Calculated properties

crystal  space group  functional  result  measured
junitoite (CaZn2Si2O7·H2O)  -  r2SCAN shifted to the HSE06 gap  long-wavelength refractive index 1.65; optical dielectric constant 2.71; optical constant n at 589 nm 1.66; long-wavelength birefringence 0.007; birefringence Δn at 589 nm 0.007; V-number 63  CaZn2Si2O7(H2O) (junitoite): refractive index 1.664 (at 589 nm)
LaSe2F  C2/m  r2SCAN shifted to the HSE06 gap  long-wavelength refractive index 2.57; optical dielectric constant 6.62; optical constant n at 589 nm 2.89; long-wavelength birefringence 0.444; birefringence Δn at 589 nm 0.747; optical absorption edge at 1 μm⁻¹ (direct transitions only) 1.99 eV  -
Cu2MgSe2  R-3m  r2SCAN shifted to the HSE06 gap  long-wavelength refractive index 2.82; optical dielectric constant 7.97; optical constant n at 589 nm 3.04; long-wavelength birefringence 0.089; birefringence Δn at 589 nm 0.141; optical absorption edge at 1 μm⁻¹ (direct transitions only) 1.43 eV  -
KSnO2  P-1  r2SCAN shifted to the HSE06 gap  long-wavelength refractive index 1.91; optical dielectric constant 3.64; optical constant n at 589 nm 1.98; long-wavelength birefringence 0.087; birefringence Δn at 589 nm 0.095; V-number 17  -
Cs5TlCl6  C2/m  r2SCAN shifted to the HSE06 gap + SOC  long-wavelength refractive index 1.66; optical dielectric constant 2.74; optical constant n at 589 nm 1.68; long-wavelength birefringence 0.001; birefringence Δn at 589 nm 0.001; V-number 33  -
Mo(S2O5)(SO4)  Cc  r2SCAN+U shifted to the HSE06 gap  long-wavelength refractive index 1.85; optical dielectric constant 3.41; optical constant n at 589 nm 1.94; long-wavelength birefringence 0.171; birefringence Δn at 589 nm 0.249; optical absorption edge at 1 μm⁻¹ (direct transitions only) 2.56 eV  -
C12H21ClO3Sn2  P-1  r2SCAN+rVV10 shifted to the HSE06 gap  long-wavelength refractive index 1.67; optical dielectric constant 2.79; optical constant n at 589 nm 1.69; long-wavelength birefringence 0.044; birefringence Δn at 589 nm 0.051; V-number 42  -
RbPO3  Pnma  r2SCAN shifted to the HSE06 gap  long-wavelength refractive index 1.51; optical dielectric constant 2.28; optical constant n at 589 nm 1.52; long-wavelength birefringence 0.028; birefringence Δn at 589 nm 0.029; V-number 81  -